formula  symmetry  system  functional  result
Rb6B16N16Te3  P312, #149  -  DFT-r2SCAN  net magnetic moment μ 0.00 μB per atom
Ag/GaP(110)  -  -  DFT-PBEsol  decimal logarithm of the density of states at the middle of the band gap 14.41 per eV and cm²; W_sep 1.63 J/m²
BaZnBr4  I41/a  gap: HSE06, wavelength: 589, thickness: 500  r2SCAN with independent particles and HSE06's gap, where absorption reaches 1 per μm  E(α = 1 μm⁻¹) 4.88 eV
Y2Hf2O5Se2  I4/mmm, #139  -  DFT-r2SCAN  ΔE_f -3.32 eV/atom